## Hf₆Ru₅Rh intermetallic (space group Immm)
DFT-r2SCAN results
states at the Fermi level per eV per atom of its element (Hf 5d): 0.30
states at the Fermi level per eV per atom of its element (Ru 4d): 0.31
states at the Fermi level per eV per atom of its element (Rh 4d): 0.56

## iron rhodium selenide (FeRhSe₄) (space group P2₁/c)
DFT-r2SCAN results
states at the Fermi level per eV per atom of its element (Fe 3d): 0.54
states at the Fermi level per eV per atom of its element (Rh 4d): 0.32
states at the Fermi level per eV per atom of its element (Se 4p): 0.13

## Ho4Co3Ga16 (space group P4/mmm)
DFT-r2SCAN results
states at the Fermi level per eV per atom of its element (Ho 5d): 0.18
states at the Fermi level per eV per atom of its element (Co 3d): 0.31
states at the Fermi level per eV per atom of its element (Ga 4s): 0.019
states at the Fermi level per eV per atom of its element (Ga 4p): 0.11

## Zr3CoNi (space group C2/m)
DFT-r2SCAN results
states at the Fermi level per eV per atom of its element (Zr 4d): 0.84
states at the Fermi level per eV per atom of its element (Co 3d): 0.51
states at the Fermi level per eV per atom of its element (Ni 3d): 0.38

## Pd4AuTe8 (space group R-3m)
r2SCAN+rVV10 results
states at the Fermi level per eV per atom of its element (Pd 4d): 0.27
states at the Fermi level per eV per atom of its element (Au 5d): 0.15
states at the Fermi level per eV per atom of its element (Te 5s): 0.019
states at the Fermi level per eV per atom of its element (Te 5p): 0.56

## Sr4SnSi3 (space group Pmm2)
DFT-r2SCAN results
states at the Fermi level per eV per atom of its element (Sr 4d): 0.38
states at the Fermi level per eV per atom of its element (Sn 5s): 0.033
states at the Fermi level per eV per atom of its element (Sn 5p): 0.20
states at the Fermi level per eV per atom of its element (Si 3p): 0.16

## strontium zirconium iridium oxide (Sr₂ZrIrO₆) (space group Fm-3m)
DFT-r2SCAN results
states at the Fermi level per eV per atom of its element (Sr 4d): 0.044
states at the Fermi level per eV per atom of its element (Zr 4d): 0.034
states at the Fermi level per eV per atom of its element (Ir 5d): 1.77
states at the Fermi level per eV per atom of its element (O 2p): 0.18

## CaAu₈In₂ intermetallic (space group C2/m)
DFT-r2SCAN results
states at the Fermi level per eV per atom of its element (Ca 3d): 0.21
states at the Fermi level per eV per atom of its element (Au 5d): 0.064
states at the Fermi level per eV per atom of its element (In 5s): 0.11
states at the Fermi level per eV per atom of its element (In 5p): 0.30